Simulation summary

| Formula | Symmetry | System | Functional | Remark | Result |
|---|---|---|---|---|---|
| non-crystalline Ga-Zn oxide of metal composition Ga:Zn = 1:5 | - | Zn atom (bonded to 4 O at 1.94 to 2.00 Å) (the 2nd highest in coupling of 3 such), quenched, defect-free, sample ID 7 | HSE06 on r2SCAN geometries | such values missed their lab check; a learned potential made the glass | ⁶⁷Zn quadrupolar coupling constant C_Q 9.1 MHz |
| clean wz-ZnO(10-10) surface | - | Cl atom (in Cl3Si; bonded to Si, and to Zn of the surface) of the adsorbed product of the step SiCl3* → SiCl2* + Cl* (earlier: Si2Cl6 dissociates at its bond to SiCl3; SiCl3 = trichlorosilyl), adsorbate coverage of 0.75 per nm² | HSE06 ΔSCF on r2SCAN+rVV10 geometries | its lab check passed, but had no case like this; the product may have lower forms | Cl 2p3/2 BE (vs. E_vac of the adsorbate-free surface, one-point calibration to experiment) 204.59 eV |
| BSG dielectric containing four boron atoms per 15 silicon atoms (represented by Si30B8O72) | - | one CO2 molecule | rev-vdW-DF2 on r2SCAN+rVV10 geometries | not checked against measurements; the glass is a bond-switching model | median permeation barrier over 5 cells (highest point on the lowest-barrier path through the glass, relative to the free gas) 0.83 eV |
| perovskite SrZrO3 with 1 In_Zr and 1 Nb_Zr substitutions in 8 formula units | - | lowest-energy config. found, stress = 0, SG P-1, pseudocubic a ≤ b ≤ c | PBEsol | the same calculation in r2SCAN+rVV10 missed its lab check | soft-mode wavenumber along a 103 cm-1; polar soft-mode frequency ω_SM along b 91 cm-1; frequency of the soft mode polarized along c 149 cm-1; a-axis soft-mode contribution normalized to the a-axis ionic dielectric constant 0.14; soft-mode fraction of the ionic dielectric tensor component ε_ion,bb 0.17; soft-mode dielectric strength normalised to the sum over all polar phonons (E ∥ c) 0.11 |
| pristine (10-10) face of AlN | - | ordered monolayer of the carboxylic acid C7H6O2 (R-COOH → RCOO* + H*, R = phenyl, H* on a surface anion), surface density 3.24 molecules per nm², 1 in each cell | BEEF-vdW on rev-vdW-DF2 geometries | not checked against measurements | reaction energy per molecule relative to the uncoated surface and gas-phase molecules (negative = favorable) -4.58 eV |
| F on O's site in amorphous In-Ga oxide (In:Ga = 3:1) | - | at an O site originally bonded to Ga at 1.89 Å, Ga at 1.98 Å, In at 2.15 Å, In at 2.45 Å, Fermi level at the conduction band minimum, against ½F2 and ½O2 | DD-PBE0 | a learned potential made the glass; not checked against measurements; one site in one model; includes a lasting rearrangement of the glass | energy required to form the defect in charge state +1 -0.83 eV |
| monoclinic Al7ScN8 | Cm | Se_N, ordered alloy, substitution at a 2a site surrounded by 4 aluminum atoms on average 1.94 Å away, grown to best favour this substitution, with selenium and nitrogen chemical potentials of -2.47 and -3.05 eV referenced to the pure elements | r2SCAN with HSE06 band edges | the host itself is unstable; the chemical potentials are unsure; not converged with the cell's size; not checked against measurements | formation energy in the +1 charge state with the Fermi level at the valence band maximum -0.93 eV; formation energy in the -1 charge state with the Fermi level at the valence band maximum 9.89 eV; defect formation enthalpy with the Fermi energy at midgap 1.74 eV |
| substitutional Zr impurity at a lattice site 0.7 Å beneath the (10-10) surface of Ru | - | - | r2SCAN+rVV10 on rescaled rev-vdW-DF2 geometries | the same calculation in rev-vdW-DF2 missed its lab check on pure metals | substitutional energy of Zr at the Ru site (μ_Zr and μ_Ru from the pure solids) -1.49 eV; E_seg (vs. equivalent site 4.6 Å deep, negative when this site is preferred) -1.06 eV |
| zincblende SiC | - | diffusion of interstitial palladium, path: the lowest for long-range travel, charge +1 | PBEsol | not checked against measurements | lowest principal value of the elastic dipole difference, saddle point minus orientation-averaged ground state (positive = expansive) -6.9 eV; intermediate principal component of the activation elastic dipole, saddle point minus orientation-averaged ground state (positive if it expands the crystal) -4.2 eV; largest principal value of the saddle-point elastic dipole tensor relative to the orientationally averaged ground-state dipole tensor (positive for lattice expansion) 11.2 eV |
| ionization of [Mg(C6H6O7)(H2O)3] in water to its conjugate base [Mg(C6H5O7)(H2O)3]⁻ and H⁺ | - | ligand, in any protonation state: citrate | ωB97M-V/SMD//B3LYP-D4 with 12 explicit outer waters | this method missed its lab check; the method's mean absolute error on like measurements is 1.6 log units | pKa (25 °C) 1.2; ΔG°_rxn(25 °C) 6.6 kJ mol⁻¹ |
| zinc-blende SiGe | F-43m | Ga on Si's site next to a vacancy of Ge, an ordered alloy, net spin 0 μB at charge +1 and 1 μB at charge 0 | HISS | the same atoms are lower as another defect; this method missed its lab check | donor level (+/0) above E_v 0.18 eV; donor level (+/0) below E_c 1.17 eV |
| cubic AlCo | Pm-3m | Br bound to the Co vacancy, Br coordinated by 8 Al and 6 Co | r²SCAN | run without spin, though r2SCAN would give the crystal moments; rough, from a coarse k-mesh | trace of the relaxation volume tensor 13.7 Å3 |